DFT results

Task: estimate the r2SCAN result for ScRuPdAl (P4mm).
Answer: magnitude of the Ru quadrupole coupling constant 29.9 MHz, highest NQR transition frequency for Ru 8.96 MHz, principal component of the electric field gradient at the palladium site -6.54 ×10²¹ V/m², electric field gradient asymmetry η at the palladium nucleus 0.00, magnitude of the Pd quadrupole coupling constant 104 MHz and highest NQR transition frequency for Pd 31.3 MHz

Task: estimate the r2SCAN result for HfZrMoAu (P4mm).
Answer: magnitude of the Zr quadrupole coupling constant 14.2 MHz, highest NQR transition frequency for Zr 4.26 MHz, principal component of the electric field gradient at the molybdenum site 10.7 ×10²¹ V/m², electric field gradient asymmetry η at the molybdenum nucleus 0.00, magnitude of the Mo quadrupole coupling constant 5.70 MHz and highest NQR transition frequency for Mo 1.71 MHz